Calculated properties

According to rev-vdW-DF2, an adlayer of dmbd on Al/Ru-terminated RuAl(110) (1.77 nm² cell, dmbd: 2,3-dimethylbutadiene) has a work function (2.3 per nm²) of 3.78 eV, a mean Bader charge per adsorbate (2.3 per nm²) of -0.57 e, a work function (3.9 per nm²) of 3.38 eV and a mean Bader charge per adsorbate (3.9 per nm²) of -0.51 e.
At the PBEsol on HSE06 geometries level, the Fe_Ga–Li_Ga pair in α-gallium mononitride (charge 0, spin 5/2, about C1 symmetry, nucleus: Ga with 4 N at 1.93 to 1.95 Å, 5.54 Å from the atom with the most spin) (remark: the ground state is unsure; may be spin-contaminated; not a gapped ground state in this method; the isotropic part lacks core polarization) shows an isotropic ⁶⁹Ga hyperfine coupling a of -13.9 MHz and an axial ⁶⁹Ga hyperfine coupling b (A∥ = a + 2b) of 0.44 MHz.
According to ωB97M-V/SMD//B3LYP-D4, the wet-chemical oxidation of silicon by an aqueous HCl/H2O2 mixture as modeled at the Si-Si bond of the SiH2(SiH3)-SiH3 cluster (3 additional explicit water molecules, 1 M preassociated etchant, single-step oxidation) (remark: this method missed its lab check) has an electronic energy of the transition state relative to the separated reactants (2 Si-O bonds form, Si-Si breaks, O-O breaks and 2 H transfers) of 83.3 kJ/mol.
At the hybrid DFT (HSE06) level, an Al_Y center in cubic yttrium sesquioxide [No. 206] (charge -1, spin 1/2, on the Y site with 6 O at a mean 2.28 Å, about C1 symmetry, nucleus: O with 4 Y at 2.22 to 2.31 Å, 4.2 Å from the atom with the most spin) shows an isotropic ¹⁷O hyperfine coupling a of -17.8 MHz, an axial ¹⁷O hyperfine coupling b (A∥ = a + 2b) of -3.54 MHz, a quadrupole coupling eQVzz/h of ¹⁷O of -0.96 MHz, a field-gradient asymmetry η of 0.74, a net spin on the atom (in its Voronoi cell) of 0.068 electrons and a net s spin on the atom (in its PAW sphere) of 0.002 electrons.
According to r2SCAN on HSE06 geometries, the Ga_Al–Y_Al pair in wurtzite aluminium nitride (charge +1, spin 1/2, about C1 symmetry, nucleus: N with 4 Al at 1.85 to 1.91 Å, 2.79 Å from the atom with the most spin) (remark: in a test radical the isotropic part was over 25% off the all-electron value) has an isotropic ¹⁴N hyperfine coupling a of 4.02 MHz and an axial ¹⁴N hyperfine coupling b (A∥ = a + 2b) of 4.00 MHz.
According to HSE06 (partly with r2SCAN force constants) + T-matrix and Boltzmann transport, a Co_Hf center in monoclinic hafnium(IV) oxide [No. 14] (charge -2, 3 unpaired electrons, no free-carrier scattering, 1×10²⁰ defects/cm³, axes a < b < c) (remark: the same calculation in r2SCAN missed its lab check on dopants that give free carriers; the defect's scattering is probably a little low; leaves out scattering by the defect's spin or reorientation; the host's anharmonic force constants fit less well than usual) has a lattice thermal conductivity at 300 K (along a) of 11.5 W/(m K), a lattice thermal conductivity at 300 K (along b) of 12.3 W/(m K) and a lattice thermal conductivity at 300 K (perpendicular to a and b) of 10.0 W/(m K).
At the r2SCAN-D4/SMD//B3LYP-D4 level, the aqueous cleavage of the Si-C bond of SiF3-CH=CH2 (a cluster model of a low-k film, as made or after a plasma) by F⁻ (3 added explicit waters, c(etchant) = 1 mol/L, along the associative path) (remark: this method missed its lab check; no saddle was found, so a constrained structure stands in for it; in ωB97M-V/SMD it lies below a neighboring minimum, so is no barrier from that side) shows a Gibbs energy of the first transition state relative to the separated reactants (Si-F forms, 25 °C) of 26.2 kJ/mol.
According to PW6B95-D3(BJ)//ωB97X-D3(BJ) (ωB97X-V for some structures), the gas-phase oxygen transfer MoCp(CO)(NO) + N2O → MoOCp(CO)(NO) + N2 (remark: the same calculation in ωB97M-V missed its lab check on transition metals' reaction enthalpies) has a reaction enthalpy at 298 K of -266.3 kJ/mol.